DFT results

Calculations on the initial uptake of (tert-butyl)phosphine with no inhibitor on Si0.5Ge0.5(100)-(2×1), with one H on each dimer atom versus amorphous SiO2 with 4.1 OH per nm² (precursor at 10 Pa) with transition-state theory on HSE06-D3(BJ)//r2SCAN+rVV10 (no better than guessing on published processes) (remark: r2SCAN+rVV10 missed its lab check on sticking probabilities; first steps on ideal surfaces, not a film's selectivity; one patch of a glass that a learned potential made; the limits are for a further step that takes 1 s or no time; the slab has a lower form; this approach missed its lab check on selectivity; uptake on SiO2 may be too low) yield a lower limit of log10 of the uptake rate on H-terminated SiGe over that on SiO2 (400 °C) of 4.4, a lower limit of log10 of the uptake rate on H-terminated SiGe over that on SiO2 (500 °C) of 3.4, a lower limit of log10 of the uptake rate on H-terminated SiGe over that on SiO2 (600 °C) of 3.1, a upper limit of log10 of the uptake rate on H-terminated SiGe over that on SiO2 (400 °C) of 12.9, a upper limit of log10 of the uptake rate on H-terminated SiGe over that on SiO2 (500 °C) of 11.4 and a upper limit of log10 of the uptake rate on H-terminated SiGe over that on SiO2 (600 °C) of 10.2.